At the r2SCAN+rVV10 level, zinc blende ZnS shows a computed electronic band gap of 2.72 eV. Experiment gives it a band gap of 3.54 eV (sphalerite, 298 K).

At the GW (G0W0@PBEsol) level, Al3PAs2 (I-4m2) shows a computed electronic band gap of 2.09 eV.

According to r2SCAN, Li$_{2}$ZnO$_{4}$ (#141) has a computed electronic band gap of 0.00 eV.

According to AM05, AlSc$_{3}$O$_{6}$ (#146) (+3% uniaxial deformation along [0001], cell otherwise fixed) has a computed electronic band gap of 4.21 eV.

At the LDA level, bismuth selenide (#15) shows a computed electronic band gap of 0.48 eV. Measurements on Bi2Se3 (phase not stated) find a band gap of 0.3 eV (approximate value).

According to rev-vdW-DF2, rock salt vanadium carbide (#225) (-2% (001) biaxial strain) has a computed electronic band gap of 0.00 eV. When unstrained VC (NaCl type, Fm-3m) is measured, the band gap is 0 eV (a metal, no gap).

According to PBEsol, Ga$_{3}$AlN$_{4}$ (#215) (+1.6% (001) biaxial strain) has a computed electronic band gap of 2.13 eV. In the lab, Al0.25Ga0.75N (alloy) shows an optical gap of 4.2 eV (film, nanostructure, 10 K, approximate absorption edge, waveguide layer in GaN quantum dot heterostructure, photoluminescence excitation).

At the TPSS level, Pt$_{3}$PdGeSi$_{3}$ (#6) (-1.5% (100) biaxial strain, out-of-plane dimension fixed) shows a computed electronic band gap of 0.00 eV.